| formula | case | method | remark | local s spin magnetization inside the PAW sphere [electrons] | p-orbital spin population in the atom's PAW sphere [electrons] | local d spin magnetization in the PAW sphere [electrons] |
|---|---|---|---|---|---|---|
| a-InGaZnO<sub>4</sub> (low density, 5.24 g/cc) | In atom (neighbours O at 2.13, 2.15, 2.15, 2.21 and 2.37 Å; nearest metal Ga at 3.00 Å; 5.47 Å from the defect) at an O vacancy holding one H (charge 0; as H on metal; the missing O was bonded to 2 Ga and 1 Zn; nearest metals Ga at 1.7 Å, Ga at 1.8 Å, Zn at 3.1 Å, Zn at 3.4 Å and In at 3.8 Å) | r2SCAN | a learned potential made the glass; this form is never the stable one in HSE06 | 0.001 | 0.000 | 0.000 |